Simulation summary

Task: estimate the optB88-vdW//rev-vdW-DF2 result for the reaction CuCl* + H* → Cu* + HCl* on Al/Cu-terminated θ-CuAl2(101) (remark: this method puts whole depositions too far uphill).
Answer: reaction energy (each species adsorbed separately) 1.39 eV